{"formula": "wurtzite GaN with 8.33% Ca and 8.33% Ti on the cation sublattice", "case": "stress-free, Ga40Ca4Ti4N48 SQS supercell, one configuration, monodomain", "xc": "r2SCAN+rVV10", "remark": "not checked against measurements", "stiffness coefficient C11 [GPa]": 305, "stiffness coefficient C12 [GPa]": 134, "stiffness coefficient C13 [GPa]": 108, "stiffness coefficient C33 [GPa]": 307, "stiffness coefficient C44 [GPa]": 80}
{"formula": "an isolated pair of neutral Lu and Ir atoms", "case": "lowest electronic state found, classical scattering by the repulsive part of the potential, Lu striking Ir at rest, by laboratory energy", "xc": "scalar-relativistic r2SCAN", "remark": "not checked against measurements", "nuclear contribution to the stopping cross section at 191 eV [eV Å²]": 475, "nuclear contribution to the stopping cross section at 573 eV [eV Å²]": 984, "nuclear contribution to the stopping cross section at 1910 eV [eV Å²]": 2020, "nuclear contribution to the stopping cross section at 5731 eV [eV Å²]": 3610}
{"formula": "diamond cubic Si", "sg": "Fd-3m", "case": "N on Si's site next to interstitial O, charge +1", "xc": "DFT-r2SCAN", "remark": "such values missed their lab check; one k-point can split like atoms by about 0.3 eV; the frozen core may make Si's shifts 10 to 20% too large", "Si 2p binding-energy shift from the defect-free crystal in the initial-state approximation (average of 2 atoms 3.8 Å from the defect center) [eV]": 0.02, "Si 2p binding-energy shift from the defect-free crystal in the initial-state approximation (average of 2 atoms 4.4 Å from the defect center) [eV]": 0.35, "initial-state Si 2p BE shift vs. pristine bulk (one atom, 4.6 Å from defect center) [eV]": 0.40, "initial-state Si 2p BE shift vs. pristine bulk (one atom, 4.8 Å from defect center) [eV]": 0.11}
{"formula": "Ga-Zn-O in the amorphous phase (Ga:Zn at. ratio 1:5)", "case": "O atom (bonded to 4 Zn; 3.99 Å from the defect) at interstitial H (charge -1; as a hydroxyl; nearest metals Zn at 2.4 Å, Zn at 2.4 Å, Zn at 2.6 Å, Zn at 2.6 Å and Zn at 3.3 Å)", "xc": "HSE06 on r2SCAN geometries", "remark": "such values missed their lab check; a learned potential made the glass; it may ionize in a larger cell; metals trap two of the electrons, and in HSE06 such forms are almost never as stable as charge +1; includes a lasting rearrangement of the glass", "¹⁷O C_Q [MHz]": 3.01}
{"formula": "interstitial H near the interface of Al2O3 on As-terminated In0.5Ga0.5As(001)", "case": "0.3 Å into the amorphous Al2O3 from interface 2, the lower As-terminated (001) face of In0.5Ga0.5As against Al2O3, bonded to 1 O at charge +1, bonded to 2 Al at charge -1, Fermi level at the VBM of In0.5Ga0.5As, against H2 molecules", "xc": "DFT-r2SCAN", "remark": "one site in one model; its depth differs with its charge; not checked against measurements", "E_form(q = -1) [eV]": 0.92}
{"formula": "trimethylsilyl-passivated SiO2 (101) surface (α-cristobalite model) with 2.4 ≡Si-O-SiMe3 and 2.4 OH per nm²", "case": "etch step (*O)Si(CH3)3 + HF(g) + HF(g) → *OH + HF(g) + SiF(CH3)3(g) (HF breaking the last Si-O back bond, with a second HF as the proton's relay), cell area 1.63 nm²", "xc": "transition-state theory on rev-vdW-DF2//r2SCAN+rVV10", "remark": "r2SCAN+rVV10 missed its lab check on barriers; a higher saddle may lie on the way", "log10 of the rate constant (s⁻¹) from the adsorbed state at 25 °C": -11.5, "log10 of the rate constant (s⁻¹) from the adsorbed state at 250 °C": -1.3, "log10 of the rate constant (s⁻¹) from the adsorbed state at 600 °C": 4.1}
{"formula": "W (110), bare", "case": "reaction [CH2O]* + Mo(PhEt)2 → [CH2O]Mo(PhEt)* + PhEt (Mo(PhEt)2 = bis(ethylbenzene)molybdenum) at a full inhibitor layer of trimethoxy(propyl)silane (bound by Si(nPr)(OMe)3 → SiC5H13O2* + CH2O* + ½ H2; 2.0 per nm²), supercell area of 1.48 nm²", "xc": "r2SCAN+rVV10", "remark": "not checked against measurements", "E(separated products) − E(separated reactants) [eV]": 1.23}
{"formula": "a-HfO2 with a surface OH coverage of 6.7 per nm²", "case": "reaction O-H* + Ru(tmm)(CO)3 → O-Ru(CO)3(tmm·H)* (Ru(tmm)(CO)3 = tricarbonyl(trimethylenemethane)ruthenium) at a full inhibitor layer of acetylacetone (enol) (bound by Hacac + OH* → C5H7O2* + H2O; 3.3 per nm²), less one molecule per cell,, 1.19 nm² periodic slab, gas held at 10 Pa", "xc": "transition-state theory on HSE06-D3(BJ)//r2SCAN+rVV10", "remark": "not checked against measurements; a higher saddle may lie on the way; an unconfirmed saddle; one patch of a glass that a learned potential made; the product can fall back, so it assumes a further step that takes 1 s; with estimated vibrations", "log10 of the net rate per site in s⁻¹ at 150 °C, ignoring competing reactions": -27.6, "log10 of the net rate per site in s⁻¹ at 250 °C, ignoring competing reactions": -25.1, "log10 of the net rate per site in s⁻¹ at 350 °C, ignoring competing reactions": -23.4}